Computed values

AsSbSe2Te, isolated sheet, bilayer, one layer rotated by 180°, Se directly above Te | PBE+D3 (remark: doubtful) | EA: 4.5 eV
WSSe, isolated sheet, two monolayers in the same orientation, selenium above sulfur | vdW-DF (remark: doubtful) | EA: 5.2 eV
BiSbSe3, sheet | vdW-DF-C09 (remark: doubtful) | EA: 4.9 eV
Bi2SeTe2, isolated sheet, two monolayers in the same orientation, tellurium above selenium | LDA | EA: 4.9 eV